DFT results

compound  symmetry  case  theory  remark  result
IrPd₃As₈ (iridium palladium arsenide)  R-3  P replacing As (next to 1 As and 3 Pd), site fraction 1/16  HSE06  -  density of states within about 0.4 eV of the Fermi level 0.253 states/eV per atom
SrCaSi (strontium calcium silicide)  F-43m  (110) surface plane, 12.9 Å slab  GW (G0W0 from r²SCAN)  -  calculated smallest direct gap 1.207 eV
NbTi₂SnS₈ (niobium titanium tin sulfide)  C2  In replacing Ti (site 1 of 2), site fraction 1/8  r²SCAN+D3(BJ)  -  substitution energy 2.86 eV
W₂Cr₂CN₃  P-6m2  -  HSE06  -  density of states within about 0.4 eV of the Fermi level 0.408 states/eV per atom; shear modulus (Hill average) 241.5 GPa; Young's modulus (Hill average) 600.2 GPa; elastic constant C11 734.5 GPa; elastic constant C12 176.3 GPa; elastic constant C13 198.5 GPa
Ti-V-Sn compound Ti₂VSn  P4/mmm  (110) surface plane, 7.0 Å slab  HSE03  -  work function 4.57 eV
Ti2TaNb3  P-1  (010) surface, 10.7 Å film  r²SCAN-L  doubtful: it includes the strain energy of another functional's geometry  surface energy 2.25 J/m2
Os-Ga compound OsGa₂  Fddd  (001) surface plane, 4.3 Å slab  TASK  doubtful  work function 4.35 eV
TiGeO₄  Cm  neutral O vacancy (site 7 of 8), 36-atom supercell  HSE06  -  calculated widest gap near the Fermi level 2.941 eV; calculated gap between filled and empty levels 2.941 eV
Pt-Pd compound Pt₃Pd  P6₃/mmc  -  EAM (force field)  -  volume 15.1 Å³/atom
WMo₂VSe₈ (tungsten molybdenum vanadium selenide)  Pmm2  -  HSEsol+SOC  -  density of states within about 0.4 eV of the Fermi level 0.208 states/eV per atom
LaPtGe₂ (lanthanum platinum germanide)  P2₁/m  neutral Pt vacancy, 32-atom cell, μi = μi(pure element)  MACE-MPA-0 (machine-learned potential)  -  formation energy 2.18 eV
ZnGaAsS  R3m  (11-20) surface, 13.7 Å film  r²SCAN  -  surface energy 0.60 J/m2
KRuO₃ (potassium ruthenium oxide)  P2₁/c  (010) surface plane, 8.2 Å slab  WC  doubtful  ionization potential 3.76 eV
In₆P₅As  Pm  neutral P vacancy (site 5 of 5), 24-atom cell, μi = μi(pure element)  PBEsol  -  formation energy 2.34 eV
VCoNi2Si5  Imm2  (010) surface, 7.6 Å film  HISS  doubtful: it includes the strain energy of another functional's geometry  surface energy 1.94 J/m2
Au-Ag compound Au₇Ag₅  C2/m  -  r²SCAN  -  formation energy -0.07 eV/atom
Mn-Au compound MnAu₃  -  film, in (100) orientation,, ≈8 Å thick, Au → Cu substitution at the outermost Au sites  HSE06  -  density of states within about 0.2 eV of the Fermi level 0.311 states/eV per atom; spin polarisation near the Fermi level -19.73 %; largest spin moment on one atom 4.565 μB
Ta-V-W compound Ta₂V₃W  R-3m  -  r²SCAN  -  lattice constant a 5.074 Å; lattice constant c 12.50 Å
Ti-Cu compound TiCu₃  Pmmn  (100) surface plane, 4.3 Å slab  r²SCAN  -  surface energy 1.77 J/m2
Pd₇BiTe₂ (palladium bismuth telluride)  I4/mmm  (100) surface plane, 4.3 Å slab  r²SCAN  -  surface energy 0.79 J/m2
La₃Y₃P₂As₄  C2  -  r²SCAN  -  volume 26.6 Å³/atom
Ba2Zn  I4/mmm  (110) surface, 14.3 Å film  PBEsol  -  density of states within about 0.2 eV of the Fermi level 1.098 states/eV per atom
KNaPdSe₂ (potassium sodium palladium selenide)  Cmc2₁  -  BEEF-vdW  -  electron effective mass 0.60 m_e
La-Ru-Pd compound La₂RuPd  Fm-3m  (110) surface plane, 5.0 Å slab  PBEsol  -  calculated band gap 0.00 eV